{"compound": "ferroelectric lithium tantalate", "system": "W_Ta, atoms exchanged with reservoirs of the pure elements", "method": "r2SCAN with HSE06 band edges", "remark": "not checked against measurements", "E_form (E_F at midgap) [eV]": 2.18, "equilibrium charge state for a mid-gap Fermi level [e]": 1}
{"compound": "zirconium dioxide", "space_group": "#29", "system": "Sb_Zr, atoms exchanged with reservoirs of the pure elements", "method": "r2SCAN with HSE06 band edges", "remark": "not checked against measurements", "E_form (E_F at midgap) [eV]": 7.30, "equilibrium charge state for a mid-gap Fermi level [e]": 1}
{"compound": "ceria (cerium dioxide)", "space_group": "#225", "system": "Cr_i, atoms exchanged with reservoirs of the pure elements", "method": "r2SCAN with HSE06 band edges", "remark": "a lower state may be missing; not checked against measurements", "E_form (E_F at midgap) [eV]": -0.86, "equilibrium charge state for a mid-gap Fermi level [e]": 3}
{"compound": "alpha-germanium telluride", "system": "Ru_Ge, atoms exchanged with reservoirs of the pure elements", "method": "r2SCAN+rVV10 with HSE06 band edges", "remark": "not checked against measurements", "E_form (E_F at midgap) [eV]": 0.87, "equilibrium charge state for a mid-gap Fermi level [e]": 0.00}
{"compound": "HfZrO4", "space_group": "P21", "system": "P on O's site, an ordered alloy, on the 2a site with 2 Zr + 1 Hf + 1 O neighbours at a mean 2.21 Å, with the pure elements as reservoirs", "method": "rev-vdW-DF2 with HSE06 band edges", "remark": "not checked against measurements", "E_form (E_F at midgap) [eV]": 7.79, "equilibrium charge state for a mid-gap Fermi level [e]": 1}
{"compound": "Ge4Se3S", "space_group": "#2", "system": "C_S, ordered structure, atoms exchanged with the bulk elements", "method": "DFT-HSE06", "remark": "not checked against measurements", "E_form (E_F at midgap) [eV]": 3.32, "equilibrium charge state for a mid-gap Fermi level [e]": -2, "defect formation energy at the valence band maximum (q = 0) [eV]": 4.12, "defect formation energy at the valence band maximum (q = -1) [eV]": 4.41, "defect formation energy at the valence band maximum (q = -2) [eV]": 4.79}
{"compound": "cubic zinc telluride", "system": "I_Te, atoms exchanged with reservoirs of the pure elements", "method": "rev-vdW-DF2 with HSE06 band edges", "remark": "not checked against measurements", "E_form (E_F at midgap) [eV]": 0.66, "equilibrium charge state for a mid-gap Fermi level [e]": 1}
{"compound": "cristobalite-like germanium diselenide", "space_group": "#122", "system": "Si_i, atoms exchanged with reservoirs of the pure elements", "method": "rev-vdW-DF2 with HSE06 band edges", "remark": "a lower state may be missing; not checked against measurements", "E_form (E_F at midgap) [eV]": 1.44, "equilibrium charge state for a mid-gap Fermi level [e]": 0.00}
{"compound": "ferroelectric orthorhombic hafnia", "system": "Er_Hf, atoms exchanged with reservoirs of the pure elements", "method": "DFT-HSE06", "remark": "a hybrid suits this metal reservoir poorly; the guest's 4f shell is frozen; not checked against measurements", "E_form (E_F at midgap) [eV]": 0.72, "equilibrium charge state for a mid-gap Fermi level [e]": -1, "defect formation energy at the valence band maximum (q = +1) [eV]": 2.27, "defect formation energy at the valence band maximum (q = -1) [eV]": 3.76}
{"compound": "rhombohedral BTO", "system": "B_O, atoms exchanged with reservoirs of the pure elements", "method": "r2SCAN with HSE06 band edges", "remark": "an unsure finite-size correction; not checked against measurements", "E_form (E_F at midgap) [eV]": 0.71, "equilibrium charge state for a mid-gap Fermi level [e]": 5}
{"compound": "GeAsSe", "space_group": "#52", "system": "Br_Se, atoms exchanged with reservoirs of the pure elements", "method": "DFT-HSE06", "remark": "not checked against measurements", "E_form (E_F at midgap) [eV]": 0.55, "equilibrium charge state for a mid-gap Fermi level [e]": 1, "defect formation energy at the valence band maximum (q = +1) [eV]": -0.60, "defect formation energy at the valence band maximum (q = -1) [eV]": 2.61}
{"compound": "h-BN", "space_group": "P63/mmc", "system": "Ir on B's site, with the pure elements as reservoirs", "method": "DFT-HSE06", "remark": "a hybrid suits this metal reservoir poorly; not checked against measurements", "E_form (E_F at midgap) [eV]": 8.37, "equilibrium charge state for a mid-gap Fermi level [e]": 0.00, "defect formation energy at the valence band maximum (q = +2) [eV]": 6.56, "defect formation energy at the valence band maximum (q = +1) [eV]": 6.82, "defect formation energy at the valence band maximum (q = 0) [eV]": 8.37, "defect formation energy at the valence band maximum (q = -1) [eV]": 12.17}
{"compound": "GeSi3", "space_group": "#115", "system": "Ni_Si, ordered alloy, host site 1c (4 × Si, ⟨d⟩ = 2.36 Å), μ_i = μ_i(pure element)", "method": "DFT-HSE06", "remark": "a hybrid suits this metal reservoir poorly; not checked against measurements", "E_form (E_F at midgap) [eV]": 1.91, "equilibrium charge state for a mid-gap Fermi level [e]": -1, "defect formation energy at the valence band maximum (q = 0) [eV]": 1.94, "defect formation energy at the valence band maximum (q = -1) [eV]": 2.37}
{"compound": "alpha-silicon nitride", "system": "K_i, atoms exchanged with reservoirs of the pure elements", "method": "r2SCAN with HSE06 band edges", "remark": "a lower state may be missing; not checked against measurements", "E_form (E_F at midgap) [eV]": 0.74, "equilibrium charge state for a mid-gap Fermi level [e]": 1}
{"compound": "calcium fluoride", "space_group": "#225", "system": "Mg_Ca, atoms exchanged with reservoirs of the pure elements", "method": "r2SCAN with HSE06 band edges", "remark": "not checked against measurements", "E_form (E_F at midgap) [eV]": 2.12, "equilibrium charge state for a mid-gap Fermi level [e]": 0.00}
{"compound": "anatase (titanium dioxide)", "system": "C_Ti, atoms exchanged with reservoirs of the pure elements", "method": "r2SCAN with HSE06 band edges", "remark": "not checked against measurements", "E_form (E_F at midgap) [eV]": 7.84, "equilibrium charge state for a mid-gap Fermi level [e]": 0.00}
{"compound": "B-tantala", "space_group": "#15", "system": "Si_Ta, atoms exchanged with reservoirs of the pure elements", "method": "r2SCAN with HSE06 band edges", "remark": "not checked against measurements", "E_form (E_F at midgap) [eV]": 3.32, "equilibrium charge state for a mid-gap Fermi level [e]": -1}
{"compound": "α-quartz germania", "system": "As_Ge, atoms exchanged with reservoirs of the pure elements", "method": "rev-vdW-DF2 with HSE06 band edges", "remark": "not checked against measurements", "E_form (E_F at midgap) [eV]": 1.19, "equilibrium charge state for a mid-gap Fermi level [e]": 1}
{"compound": "zinc-blende silicon carbide", "system": "O_C, atoms exchanged with reservoirs of the pure elements", "method": "DFT-HSE06", "remark": "not checked against measurements", "E_form (E_F at midgap) [eV]": -2.05, "equilibrium charge state for a mid-gap Fermi level [e]": 2, "defect formation energy at the valence band maximum (q = +2) [eV]": -4.28, "defect formation energy at the valence band maximum (q = +1) [eV]": -2.43, "defect formation energy at the valence band maximum (q = 0) [eV]": -0.25}
{"compound": "monoclinic As2Se3", "space_group": "P21/c", "system": "interstitial F, with the pure elements as reservoirs", "method": "DFT-HSE06", "remark": "a lower state may be missing; not checked against measurements", "E_form (E_F at midgap) [eV]": -1.73, "equilibrium charge state for a mid-gap Fermi level [e]": -1, "defect formation energy at the valence band maximum (q = +1) [eV]": -2.17, "defect formation energy at the valence band maximum (q = -1) [eV]": -0.70}
{"compound": "rhombohedral molybdenum disulphide", "system": "Ti_i, atoms exchanged with reservoirs of the pure elements", "method": "r2SCAN+rVV10 with HSE06 band edges", "remark": "a lower state may be missing; not checked against measurements", "E_form (E_F at midgap) [eV]": -0.02, "equilibrium charge state for a mid-gap Fermi level [e]": 2}
{"compound": "InAl7N8", "space_group": "#8", "system": "Cd_Al, ordered alloy, Wyckoff position 2a, coordinated by 4 N at an average distance of 1.91 Å, chemical potentials referenced to the elemental phases", "method": "rev-vdW-DF2 with HSE06 band edges", "remark": "not converged with the cell's size; not checked against measurements", "E_form (E_F at midgap) [eV]": 4.68, "equilibrium charge state for a mid-gap Fermi level [e]": -1}
{"compound": "In3AlAs4", "space_group": "#215", "system": "Cu_In, ordered structure, atoms exchanged with the bulk elements", "method": "rev-vdW-DF2 with HSE06 band edges", "remark": "not checked against measurements", "E_form (E_F at midgap) [eV]": 1.54, "equilibrium charge state for a mid-gap Fermi level [e]": -1}
{"compound": "2H-molybdenum ditelluride", "space_group": "#194", "system": "B_i, atoms exchanged with reservoirs of the pure elements", "method": "rev-vdW-DF2 with HSE06 band edges", "remark": "a lower state may be missing; not checked against measurements", "E_form (E_F at midgap) [eV]": 1.21, "equilibrium charge state for a mid-gap Fermi level [e]": 1}